Simulation summary

Task: estimate the LDA result for ZnAlBiTe (R3m, #160).
Answer: calculated band gap 0.22 eV